Simulation summary

Within r²SCAN, SrCaGe4 (space group F-43m) is found to have a mean Bader charge (Sr) of 1.34 e, a mean Bader charge (Ca) of 1.36 e and a mean Bader charge (Ge) of -0.68 e. Within r²SCAN, Cs2KGaF6 (space group Fm-3m) is found to have a mean electron effective mass of 0.49 m_e.